crystal, case, method, remark, result
tetragonal (P42/nmc) Hf0.5Zr0.5O2 with Mg on 3.12% of the cation sites and compensating vacancies on 1.56% of the O sites, "clamped to the polar phase's (111) plane at +1% biaxial strain, in its own lowest orientation, one quasi-random Zr16Hf15MgO63 cell", DFT (PBEsol), "the same calculation in r2SCAN+rVV10 missed its lab check; the tetragonal cell is distorted, and is tetragonal only on average", "average clamped static dielectric constant 37.1; static κ normal to the film at fixed strain, fourfold axis about 55° off the film normal 33.3; smallest principal static relative permittivity, strain-clamped 21.2; intermediate principal component of the static permittivity tensor (clamped) 41.5; highest principal component of the static clamped-strain permittivity 48.5"
GaN, "Ge_N, overall spin moment 3 μB when the defect charge is +2, 2 μB when it is +1, metastable arrangement when it is +1", r2SCAN meta-GGA, such values missed their lab check, "relaxation energy in charge state +2, from the equilibrium geometry of charge state +1 0.45 eV; Huang–Rhys factor S for relaxation in charge state +2 from the geometry of charge state +1 12; effective mode energy in charge state +2, one-dimensional +2/+1 configuration coordinate 30 meV; relaxation energy in charge state +1, from the equilibrium geometry of charge state +2 0.49 eV; Huang–Rhys factor S for relaxation in charge state +1 from the geometry of charge state +2 11; effective mode energy in charge state +1, one-dimensional +2/+1 configuration coordinate 36 meV"
clean copper (111) surface, "reaction Si2Cl6 → Si(SiCl3)Cl2* + Cl*, surface cell area 0.88 nm², p = 10 Pa", transition-state theory on optB88-vdW//r2SCAN+rVV10, "r2SCAN+rVV10 missed its lab check on sticking probabilities; a lower, reacted state exists; with estimated vibrations", "base-10 logarithm of the per-site net rate in s⁻¹ at 150 °C, assuming no competing reactions -2.7; base-10 logarithm of the per-site net rate in s⁻¹ at 250 °C, assuming no competing reactions -2.2; base-10 logarithm of the per-site net rate in s⁻¹ at 350 °C, assuming no competing reactions -1.9; base-10 logarithm of the per-site net rate in s⁻¹ at 450 °C, assuming no competing reactions -2.5"
Ge, "Sb_Ge, charge state +1, free-carrier scattering neglected, defect concentration 1 × 10²⁰ cm⁻³, T = 300 K, RTA", r2SCAN + T-matrix and Boltzmann transport, this method missed its lab check on dopants that give free carriers, frequency up to which the spectral thermal conductivity integrates to 50% of κ_lat 1.3 THz; phonon mean free path at 50% cumulative thermal conductivity 470 nm